DFT results

tetragonal VWMoPd (space group P4/nmm) by HISS → average DOS within approximately ±0.4 eV of the Fermi level 0.504 states/eV per atom
Ta2GaC MAX phase (space group P63/mmc), 16 GPa by SG4 → average DOS within approximately ±0.2 eV of the Fermi level 0.334 states/eV per atom
cubic Rb2MnFeC6N6 (space group Fm-3m), [111] axis strained by +1%, remaining dimensions unchanged by PET-OMat-S (machine-learned potential) → strain-induced change in total energy 0.480 meV atom⁻¹, uniaxial stress (tension positive) 0.982 GPa
tetragonal VTaGe (space group I4/mmm) by MACE-MPA-0 (machine-learned potential) → elastic stiffness coefficient c11 153.6 GPa, elastic stiffness coefficient c12 190.2 GPa, elastic stiffness coefficient c13 110.1 GPa, elastic stiffness coefficient c33 342.6 GPa, elastic stiffness coefficient c44 60.60 GPa
orthorhombic NiPtCuAl3 (space group Pmm2) by LAK (remark: doubtful: it includes the strain energy of another functional's geometry) → heat of formation -0.26 eV per atom
tetragonal Ti5Pt4Al (space group P4/mmm) by HSE06 hybrid DFT → average volume per atom 15.7 Å³ per atom
orthorhombic Co2RhNi2Al5 (space group Amm2) by TM → average DOS within approximately ±0.2 eV of the Fermi level 0.523 states/eV per atom
Pb2Sn2STe3 (space group Pmmm) by PET-OMAD-S (machine-learned potential) → bulk modulus K 46 GPa